ScZrNi2(110) slab (space group Fm-3m), 4.5 Å thick layer
functional: optB86b-vdW
remark: doubtful: it includes the strain energy of another functional's geometry
surface formation energy: 1.53 J/m^2

VMoC(11-20) slab (space group P3m1), 5.9 Å thick layer
functional: optB88-vdW
remark: doubtful: it includes the strain energy of another functional's geometry
surface formation energy: 3.55 J/m^2

Al2SSe2(100) slab (space group Imm2), 11.4 Å thick layer
functional: SCAN
remark: doubtful: it includes the strain energy of another functional's geometry
surface formation energy: 0.51 J/m^2

SrMg2As2(10-11) slab (space group P-3m1), 13.5 Å thick layer
functional: DFT-PBEsol
surface formation energy: 0.56 J/m^2

V3W5(110) slab (space group P4/mmm), 10.9 Å thick layer
functional: HISS
remark: doubtful: it includes the strain energy of another functional's geometry
surface formation energy: 3.71 J/m^2

SrCaNiZn(11-20) slab (space group R3m), 8.3 Å thick layer
functional: MACE-MPA-0 (machine-learned potential)
surface formation energy: 0.59 J/m^2

La2Pt3NiIn2(11-20) slab (space group P3m1), 6.9 Å thick layer
functional: HISS
remark: doubtful: it includes the strain energy of another functional's geometry
surface formation energy: 1.21 J/m^2

Eu5Pd2(001) slab (space group C2/c), 7.6 Å thick layer
functional: PET-OMat-S (machine-learned potential)
surface formation energy: 0.60 J/m^2

Zr3Pt2PdZn3(10-10) slab (space group P-62m), 18.6 Å thick layer
functional: MACE-MPA-0 (machine-learned potential)
surface formation energy: 1.78 J/m^2

MAX-phase Mo2GaC(10-10) slab, 10.5 Å thick layer
functional: HISS
remark: doubtful: it includes the strain energy of another functional's geometry
surface formation energy: 2.93 J/m^2

Mg3Ir2Cu(100) slab (space group Cmmm), 8.6 Å thick layer
functional: PET-MAD-S 1.6 (machine-learned potential)
surface formation energy: 1.63 J/m^2

GdAu2Si2(100) slab (space group I4/mmm), 4.2 Å thick layer
functional: PBEsol+SOC
surface formation energy: 1.26 J/m^2

PrZnSbO(101) slab (space group P4/nmm), 3.7 Å thick layer
functional: DFT-PBEsol
surface formation energy: 0.64 J/m^2

Fe2MnGeN(100) slab (space group I4/mcm), 5.1 Å thick layer
functional: MACE-MPA-0 (machine-learned potential)
remark: not the ground state
surface formation energy: 1.27 J/m^2

Ti6CBi2 (space group I4/mmm), (101) surface, 9.7 Å film
functional: DFT-PBEsol
surface formation energy: 1.32 J/m^2

La4CoTe2(100) slab (space group I4/mmm), 9.7 Å thick layer
functional: DFT-PBEsol
surface formation energy: 0.62 J/m^2

Bi3SbTe2(010) slab (space group C2/c), 20.9 Å thick layer
functional: vdW-DF-cx
remark: doubtful: it includes the strain energy of another functional's geometry
surface formation energy: 0.46 J/m^2

BaScAuTe3(110) slab (space group Cmcm), 8.3 Å thick layer
functional: DFT-r2SCAN
remark: doubtful: it includes the strain energy of another functional's geometry
surface formation energy: 0.38 J/m^2

Mn5Fe2Ni3(110) slab (space group P4/mmm), 4.0 Å thick layer
functional: MEAM (force field)
surface formation energy: 1.43 J/m^2

SnAs (tin monoarsenide) (space group I4mm), (100) face, 4.0 Å thick layer
functional: DFT-r2SCAN
surface formation energy: 0.54 J/m^2

TlSe-type InGaTe2 (space group I4/mcm), (100) surface, 16.5 Å film
functional: DFT-r2SCAN
surface formation energy: 0.17 J/m^2

CeO (space group Fm-3m), (001) surface, 7.4 Å film
functional: GAM
surface formation energy: 0.78 J/m^2

Rh5Ge3 (space group Pbam), (100) surface, 13.5 Å film
functional: DFT-HSE06
remark: doubtful: it includes the strain energy of another functional's geometry
surface formation energy: 1.69 J/m^2

CuHgO2(010) slab (space group C2/m), 4.5 Å thick layer
functional: MACE-MPA-0 (machine-learned potential)
surface formation energy: 1.07 J/m^2

Ni5Ga2Sb(100) slab (space group I4/mmm), 5.6 Å thick layer
functional: DFT (LDA)
remark: doubtful: it includes the strain energy of another functional's geometry
surface formation energy: 1.83 J/m^2

TiTa(100) slab (space group Cmmm), 4.6 Å thick layer
functional: DFT-PBEsol
surface formation energy: 2.21 J/m^2

MgTi2Nb(110) slab (space group P4/mmm), 4.7 Å thick layer
functional: DFT-PBEsol
surface formation energy: 1.71 J/m^2

Ga2Al3O8(100) slab (space group C2/m), 13.5 Å thick layer
functional: DFT-r2SCAN
surface formation energy: 1.19 J/m^2

La8AuZn2(010) slab (space group C2/m), 7.8 Å thick layer
functional: DFT-r2SCAN
surface formation energy: 0.83 J/m^2

BaIrNiSi2(100) slab (space group I-4m2), 8.0 Å thick layer
functional: MACE-MPA-0 (machine-learned potential)
surface formation energy: 0.96 J/m^2

Pt2PdCu3(110) slab (space group P4/mmm), 7.7 Å thick layer
functional: DFT-r2SCAN
surface formation energy: 1.87 J/m^2

ScNiGa2(001) slab (space group Cmcm), 9.6 Å thick layer
functional: DFT-HSE06
remark: doubtful: it includes the strain energy of another functional's geometry
surface formation energy: 1.88 J/m^2